Simulation summary

HSE06 (partly with r2SCAN force constants) + T-matrix gives F replacing N (FN) in GaN (defect charge of +2) (remark: not checked against measurements; the defect's scattering is probably a little low; a weak resonance can come from the cell's size) a resonant phonon-scattering frequency of 3.0 THz.

r²SCAN gives an O atom (bonded to 1 In and 3 Zn at 1.95 to 2.22 Å) in amorphous oxide with a metal composition of In:Ga:Zn = 2:1:2 (quenched, defect-free, sample ID 3) (remark: such values missed their lab check; a learned potential made the glass) a quadrupole coupling C_Q of ¹⁷O of -3.59 MHz and a field-gradient asymmetry η of 0.62.

optB88-vdW//rev-vdW-DF2 predicts that the dissociation step *CHCCCHCHC → *CCHCHC + *CHC on O/Ir(211) with 5.5 O atoms per nm² already on the surface (periodic surface cell of 1.09 square nanometres) (remark: not checked against measurements) has a reaction energy (each species adsorbed separately) of -0.49 eV.

r2SCAN+rVV10//rev-vdW-DF2 gives the reaction CHCCC* → CCCC* + H* on Ru(10-15) (remark: not checked against measurements) a reaction energy (each species adsorbed separately) of -0.23 eV.

PBEsol ΔSCF on r2SCAN+rVV10 geometries gives a surface Ru atom (bonded to 6 Al and 4 Ru, and to Mo of the adsorbate; level with the adsorbate-free surface's top heavy atom) beside reacted MoOCl4 (split into Cl3MoO (on Al and Ru) and Cl (on Al and Ru)) on RuAl(110) (clean surface) (areal coverage of 1.00 per square nanometer) (remark: its lab check passed, but had no case like this; its calibration, in a metal, may not carry over; other products may be lower) a core-level Ru 3d5/2 binding energy (from the Fermi level, calibrated to one measured line) of 279.25 eV.

a collision-limit estimate on ωB97M(2)//PBE0-D3(BJ) gives the gas-phase reaction Ag(nacnac) → Ag + nacnac (nacnac: N,N'-dimethyl-2,4-pentanediiminato) (remark: not checked against measurements) a log10 of an upper bound on the high-pressure rate constant in s⁻¹ (200 °C) of -7.3, a log10 of an upper bound on the high-pressure rate constant in s⁻¹ (300 °C) of -2.9 and a log10 of an upper bound on the high-pressure rate constant in s⁻¹ (400 °C) of 0.1.

r2SCAN with semicore states predicts that a Zn atom (bonded to 4 O at 1.90 to 2.05 Å) in InGaZnO₄ (amorphous, quench rate = 270 K/ps) (quenched, defect-free, sample ID 2) (remark: such values missed their lab check; a learned potential made the glass) has a quadrupole coupling C_Q of ⁶⁷Zn of -20.0 MHz.

rev-vdW-DF2 gives AlMeCl2 adsorbed on bare NiAl(110) (molecular adsorption, coverage 1.08 nm⁻²) (remark: the same calculation in r2SCAN+rVV10 missed its lab check; counts from the monomer, though the vapour can be largely dimers) an adsorption energy (negative if bound) of -1.54 eV.